HSE06 run on tetragonal AuInSn2 intermetallic (space group P4/mmm, No. 123) finished: lowest q = 0 optical phonon frequency ν_opt (minus sign if imaginary) = 34.21 1/cm
PBEsol run on CaSnO2S (space group P4mm) (remark: without LO-TO splitting) finished: ω_max(Γ) = 569 1/cm